Computed values

Within DFT-r2SCAN, a Ga atom (bonded to 4 O; 3.63 Å from the defect) at interstitial H (charge -1; as H on metal; nearest metals In at 1.8 Å, In at 2.8 Å, Ga at 3.0 Å, Zn at 3.2 Å and In at 3.3 Å) in amorphous InGaZnO4 of low density (5.24 g/cm³) (remark: such values missed their lab check; a learned potential made the glass; usually not the lowest form at this charge; includes a lasting rearrangement of the glass) is found to have a quadrupole coupling C_Q of ⁷¹Ga of -13.7 MHz and a field-gradient asymmetry η of 0.71.
Within HSE06-D3(BJ)//r²SCAN+rVV10 with a ωB97M-V cluster correction, the etch step (*Si)2(*SiCl)Si• + COF2(g) → (*Si)2(*SiCl)SiF + COF(g) (the dangling bond taking F from COF2) on Si(100)-2×1 with the dangling bond of every dimer atom saturated by one Cl (computational cell spanning 1.18 nm² in the surface plane) (remark: r2SCAN+rVV10 missed its lab check on barriers; semilocal DFT tends to lower or remove radicals' barriers) is found to have a transition-state energy (relative to the separated reactants) of 1.30 eV and a reverse barrier (from the adsorbed products) of 1.91 eV.
the reaction Ru(acac)2(CO)2* → Ru(acac)(CO)2* + acac* on Ru(0001) precovered with 5.7 NH per nm² (1.59 nm² cell, acac: acetylacetonate) was studied in r²SCAN+rVV10//rev-vdW-DF2 (remark: the same calculation in rev-vdW-DF2 missed its lab check on clean surfaces' barriers; DFT didn't follow the whole path; the clean surface's value is doubtful), where its energy of the transition state less that on the clean surface, both relative to the gas equals 0.94 eV.
B on Si's site next to interstitial Cu in alpha-quartz SiO2 (P3221) (charge +1, spin 1/2, about C1 symmetry) was studied in PBEsol on HSE06 geometries, where its net spin on all the B atoms equals 0.00 electrons, its net spin on all the Cu atoms equals 0.60 electrons, its net spin on all the O atoms equals 0.40 electrons and its net spin on all the Si atoms equals 0.01 electrons.
a single Mo adatom at a close-packed step, with Si in every second site of its edge, of Mo(110) was studied in RPBE (remark: the same calculation in r2SCAN+rVV10 missed its lab check on barriers; the adatom is metastable, as it's lower once it enters or rearranges the surface; the added element's arrangement is assumed), where its hopping barrier on the upper terrace equals 0.584 eV, its hopping barrier along the step's foot equals 0.675 eV, its barrier for descending the step by a hop, from its upper edge equals 1.551 eV, its Ehrlich-Schwoebel barrier by a hop (descent saddle less terrace saddle) equals 1.590 eV, its barrier for descending the step by exchange, from its upper edge equals 0.719 eV and its Ehrlich-Schwoebel barrier by exchange (descent saddle less terrace saddle) equals 0.757 eV.
Within r²SCAN+rVV10, a substrate-free HfO2 film with a thickness of 6 cation layers, cut parallel to the (001) plane of the polar Pca21 crystal (polar axis ∥ c, H2O coverage of 1 per 26 Å² cell on each face, face signs from as-cut P) (remark: not checked against measurements; the film left that phase as it relaxed, and what it became depends on the search; sensitive to the arrangement of H; the k-mesh can miss a band edge) is found to have an ionisation energy (polarization's positive face) of 6.83 eV, an ionisation energy (polarization's negative face) of 6.83 eV, an electron affinity (polarization's positive face) of 2.23 eV, an electron affinity (polarization's negative face) of 2.22 eV and a theoretical band gap (counting any surface states) of 4.60 eV.
Zn single atom on pristine GaSe monolayer, free-standing was studied in HSE06+rVV10 on r²SCAN+rVV10 geometries (remark: the same calculation in r2SCAN+rVV10 missed its lab check), where its binding energy (at its deepest site, against the free atom, positive if bound) equals 0.16 eV and its energy relative to the free atom (at the transition state for passing through) equals 1.93 eV.